First-principles data

- carbon substituting for silicon with added fluorine close to the interface of SiO₂ with the (0001) and (000-1) faces of 4H-SiC, 3.2 Å inside 4H-SiC from interface 1, SiO₂/4H-SiC on the (0001) Si face: TASK (remark: one site in one model; a metastable level in HSE06; includes a wider rearrangement of the stack; the same calculation in HSE06 missed its lab check) transition level above valence band of 4H-SiC (+3/+2) 0.50 eV